Calculated properties

When CsB2F7 in C2 is calculated with DFT-PBE, the atomic volume is 19.0 Å3/atom.
We ran DFT-PBE on TlY2F7 in P21/m and found that its atomic volume is 14.8 Å3/atom.
When LaLuSe$_{3}$ in Pnma (no spin) is calculated with r2SCAN+rVV10, the theoretical density is 6.76 g/cc and the cohesive energy (E$_{coh}$) is 5.62 eV/atom.
We ran DFT-PBE on double perovskite La$_{2}$NiO$_{6}$Pt and found that its total magnetic moment per atom is 0.20 μ_B/atom.
When HfLu$_{2}$O$_{4}$S in Cmcm is calculated with hybrid DFT (HSE06), the calculated E$_{g}$^dir is 4.46 eV.
When AlOsRuSc$_{6}$ in Immm is calculated with DFT (r2SCAN), the theoretical density is 5.20 g/cc, the cohesive energy (E$_{coh}$) is 5.08 eV/atom and the density of states at the Fermi level is 0.73 per eV per atom.
We ran DFT-PBE on AsClMnNa$_{2}$ in P4/nmm and found that its theoretical density is 3.24 g/cc, its formation energy ΔE$_{cp}$ relative to the most competing phases is 17 meV per atom and its cohesive energy (E$_{coh}$) is 3.06 eV/atom.
When Na3RhF6 in P21/c is calculated with hybrid DFT (HSE06), the calculated E$_{g}$^dir is 4.68 eV.
When B$_{2}$CLaOs$_{2}$ in I4/mmm is calculated with DFT-PBE, the theoretical density is 11.51 g/cc, the formation energy ΔE$_{cp}$ relative to the most competing phases is 164 meV per atom, the cohesive energy (E$_{coh}$) is 7.10 eV/atom and the density of states at the Fermi level is 0.65 per eV per atom.
We ran DFT (r2SCAN) on Sr2GaRuO6 in P4/mmm and found that its atomic volume is 11.9 Å3/atom.
When Ag$_{2}$Se$_{9}$Sr$_{8}$ in R$\bar{3}$m is calculated with DFT-PBE, the theoretical density is 4.80 g/cc, the formation energy ΔE$_{cp}$ relative to the most competing phases is -3 meV per atom and the cohesive energy (E$_{coh}$) is 3.94 eV/atom.
When FeMnSe$_{2}$ in R3m is calculated with hybrid DFT (HSE06), the calculated E$_{g}$ is 2.70 eV.
We ran r2SCAN+D4 on Br$_{3}$C$_{2}$N$_{3}$ in P2$_{1}$ and found that its calculated E$_{g}$ is 3.37 eV.
When H$_{7}$HfMn in R3m is calculated with DFT-PBE, the atomic volume is 6.9 Å3/atom.
We ran DFT (r2SCAN) on BeCo$_{2}$SiU in P4/nmm and found that its formation energy is -0.35 eV/atom.
We ran r2SCAN+rVV10 on AcBi$_{2}$BrO$_{4}$ in P4/mmm and found that its total magnetic moment per atom is 0.00 μ_B/atom.